1. SnSi13 (tin silicide) [I-4m2], neutral Si_i, supercell of 28 atoms, under tin-rich conditions: SevenNet-l3i5 (machine-learned potential) formation energy 2.34 eV